| formula | space group | case | theory | remark | density of states within about 0.2 eV of the Fermi level [states/eV per atom] |
|---|---|---|---|---|---|
| Y3PtAu2In3 | P-62m | (10-10) surface, 13.3 Å film | vdW-DF3-opt1 | doubtful | 0.760 |
| AlPt₅ | Cmmm | (010)-oriented surface, 17.5 Å film | r2SCAN+SOC | - | 0.756 |